crystal; symmetry; case; theory; remark; result
Sr2Ca4La; P3m1, #156; (11-20)-oriented surface, thickness t = 5.8 Å; WC; doubtful: it includes the strain energy of another functional's geometry; surface energy γ 0.72 J m⁻²
La2LuScO6; P3m1, #156; (11-20)-oriented surface, thickness t = 7.4 Å; r²SCAN+rVV10; -; surface energy γ 1.15 J m⁻²
TeSe2; C2, #5; neutral tellurium-site vacancy, supercell of 24 atoms, under tellurium-rich conditions; HSE06+D3(BJ); doubtful: it includes the strain energy of another functional's geometry; E_form 2.11 eV
KLiS; P4/nmm, #129; -; DFT-HSE06; -; calculated minimum direct energy gap 4.183 eV
MoAs2 (molybdenum diarsenide); C2/m, #12; -; DFT (LDA); -; DOS near EF (about ±0.2 eV) 0.372 states/eV per atom
MgZrSe2; P63/mmc, #194; -; DFT-PBEsol; -; "elastic stiffness constant C13 65.80 GPa; elastic stiffness constant C33 166.8 GPa; elastic stiffness constant C44 65.18 GPa; Poisson's ratio (Hill) 0.253; longitudinal wave velocity of the polycrystalline aggregate 5.295 km/s; polycrystalline transverse sound velocity 3.046 km/s"
Sr2Pt4Ga3Bi; C222, #21; -; DFT-r2SCAN; -; DOS near EF (about ±0.4 eV) 0.416 states/eV per atom
GaAl2PSb2; Imm2; -; DFT-PBEsol; -; atomic volume 25.8 Å³/atom
Rb2AcLaSe4; P2/m, #10; substitutional yttrium impurity at the lanthanum site, substituted fraction x = 1/4; DFT-r2SCAN; -; ΔE_sub 0.38 eV
BaSrGe3; C2/c; Sn substituting for Ge (site 2 of 3), 1 in 18; DFT-HSE06; -; DOS near EF (about ±0.4 eV) 0.382 states/eV per atom
Ir2ZnAl; -; (110) film, thickness: approx. 13 Å; DFT-r2SCAN; -; work function 5.04 eV
Pt3In2; P63/mmc, #194; substitutional strontium impurity at the indium site (site 1 of 3), substituted fraction x = 1/16; DFT-r2SCAN; -; "a 5.615 Å; unit-cell edge length c 13.97 Å; average of the 6 shortest interatomic distances from the doping site 2.903 Å; relative change in volume per atom 1.168 %"
GdZnSn2; P4/nmm, #129; -; MACE-MPA-0 (machine-learned potential); -; "isotropic shear modulus μ (Hill approximation) 35.45 GPa; VRH Young's modulus 90.16 GPa; elastic stiffness constant C11 109.5 GPa; elastic stiffness constant C12 43.53 GPa; elastic stiffness constant C13 46.38 GPa; elastic stiffness constant C33 100.7 GPa"
Co2Pt6Ni; Fmmm; -; DFT-PBEsol; -; softest optical mode frequency at q = 0 (negative if unstable) 95.33 1/cm
SrPtAlGaSi; C2, #5; -; DFT-PBEsol; -; "DOS near EF (about ±0.4 eV) 0.376 states/eV per atom; excess enthalpy over a mechanical mixture of I4mm SrPtAl2Si and I4mm SrPtGa2Si 6.798 meV per atom"
SnGe11; R3, #146; substitutional arsenic impurity at the germanium site (site 2 of 7), substituted fraction x = 1/44; DFT-PBEsol; -; DOS near EF (about ±0.4 eV) 0.160 states/eV per atom
Zr5Cu2In; I4/mmm, #139; -; vdW-DF2; -; DOS near EF (about ±0.4 eV) 0.935 states/eV per atom
ZrPtSi; P-62m, #189; (10-10)-oriented surface, thickness t = 9.5 Å; HSE12; -; calculated band-gap energy 0.00 eV
GeSi2; I41/amd, #141; (110)-oriented surface, 6.9 Å thick hydrogen-passivated film; WC; -; electron affinity 3.53 eV
Cs3RhF6; R-3, #148; substitutional barium impurity at the cesium site (site 1 of 2), substituted fraction x = 1/9; DFT-r2SCAN; -; "net magnetic moment of the simulation cell (spin only) 1 μ_B; largest local spin magnetic moment μ_spin 0.436 μ_B"
V2WFe; Fm-3m, #225; (110)-oriented surface, thickness t = 6.2 Å; r²SCAN+rVV10; doubtful; work function 4.73 eV
Zr2TaGe2; P4/mbm, #127; neutral tantalum-site vacancy, vs. pure elements, 40 atoms/cell; DFT-HSE06; doubtful: it includes the strain energy of another functional's geometry; E_form 2.77 eV
ZrPtSSe3; Pm; sheet, 3 layers; r²SCAN+D3(BJ); doubtful; E_vac − E_VBM 5.35 eV
LaPrNi4In2; C2/m; -; MACE-MPA-0 (machine-learned potential); -; "polycrystalline transverse sound velocity 1.929 km/s; Debye characteristic temperature from elastic data 239.3 K"
CaPt3PdB; P6/mmm, #191; substitutional copper impurity at the palladium site, substituted fraction x = 1/6; DFT-r2SCAN; -; "a 5.453 Å; unit-cell edge length c 7.504 Å; average of the 6 shortest interatomic distances from the doping site 2.694 Å; relative change in volume per atom -0.546 %"
Sn4Se3STe4; Cm; -; DFT-r2SCAN; -; DOS near EF (about ±0.4 eV) 0.241 states/eV per atom
Ag2ZnBr4; P-42m, #111; -; BLYP+U; doubtful; orientationally averaged effective hole mass (harmonic average) 2.494 m₀
LaY2In9; P4/mmm, #123; substitutional scandium impurity at the yttrium site, substituted fraction x = 1/4; optB88-vdW; -; DOS near EF (about ±0.4 eV) 0.452 states/eV per atom
BaInAgSSe2; Cmcm, #63; -; DFT-PBEsol; -; Debye characteristic temperature from elastic data 170.3 K
Sc5GeTe5; P-1, #2; substitutional iodine impurity at the tellurium site (site 3 of 3), substituted fraction x = 1/15; r²SCAN+SOC; -; DOS near EF (about ±0.4 eV) 0.358 states/eV per atom
HfTaTi2Se8; Cm; -; rVV10; -; DOS near EF (about ±0.4 eV) 0.436 states/eV per atom
Ba3Ge2Te6; I4/mmm, #139; -; DFT-PBEsol; -; "a 5.392 Å; unit-cell edge length c 27.42 Å"